First-principles data

r2SCAN on HSE06 geometries run on monoclinic hafnium oxide, (Mg_Hf + Cu_i) complex, charge +2, spin 1/2, about C1 symmetry, nucleus: O with 3 Hf at 2.03 to 2.19 Å, 2.72 Å from the atom with the most spin finished: quadrupole coupling eQVzz/h of ¹⁷O = -0.81 MHz, net spin on the atom (in its Voronoi cell) = 0.064 electrons